CsCdAs (space group #129) | the RPA on a second structure type (on r2SCAN's orbitals) | relative total energy of the half-Heusler polymorph in the random-phase approximation: 534 meV atom⁻¹